DFT results

| Compound | Space group | Case | Functional | Result |
|---|---|---|---|---|
| Sc5Ir4Pd | P4/mmm | (110) surface, 6.7 Å film | PBEsol | surface energy 1.94 J/m2 |
| Y4Zn3Sn | R-3m | - | HSEsol | density of states within about 0.2 eV of the Fermi level 0.511 states/eV per atom |
| InAlPSb | P21/m | neutral phosphorus-on-antimony antisite defect (PSb), 32-atom simulation cell | PBEsol | mean outward shift of the defect site's first shell of neighbours -0.244 Å; largest shift of a host atom 0.638 Å |
| TaPtS2Se2 | Cm | two-dimensional structure, 4 layers thick | r2SCAN+D3(BJ) | mean distance to the nearest neighbour 2.437 Å; height between the outermost atoms 20.98 Å; mean spacing of the layers 5.925 Å |
| MgLa2N2 | I4/mmm | - | PBEsol | bulk modulus 93 GPa |
| V3C | Cmcm | (010) surface, 12.6 Å film | HISS | work function 4.13 eV |
| Nb4GaC3 | P63/mmc | - | HSE06 | formation energy -0.73 eV/atom |
| In2Ga4Te5Se | Cm | two-dimensional structure, 2 layers thick | HISS | calculated band gap 2.16 eV |
| K2NiBr5 | I4mm | - | PBEsol | calculated widest gap near the Fermi level 0.208 eV; calculated gap between filled and empty levels 0.208 eV |
| HfZrSe3Te | C2/m | neutral Zr-on-Hf antisite, 36-atom cell, from the pure elements | rVV10 | formation energy -0.16 eV |
| YGa6 | P4/nbm | (101) facet, thickness t = 11.6 Å | HSE06 | calculated band gap 0.00 eV |
| Ba2Rh | P42/mnm | neutral O interstitial, 24-atom cell | r2SCAN | largest shift of a host atom 0.341 Å |
| ScZr4Zn5 | P4/mmm | - | v2-sregTM | density of states within about 0.4 eV of the Fermi level 0.653 states/eV per atom |
| Be2GeSiAs3P | P1 | - | r2SCAN | density 4.140 g/cm³; mean distance to the nearest neighbour 2.239 Å; lattice constant a 5.312 Å; lattice constant b 5.319 Å; lattice constant c 6.504 Å; mean distance from P to its 4 nearest neighbours 2.244 Å |
| Ti2Ta2Zn | Fmmm | (100) facet, thickness t = 6.9 Å | LDA | calculated band gap 0.00 eV |
| V2Sn | I4/mmm | (100) facet, thickness t = 4.8 Å | r2SCAN | surface energy 2.06 J/m2 |